DFT results

r2SCAN predicts that Ca2LaCu4Si4 (space group Immm) has a bulk modulus of 88 GPa.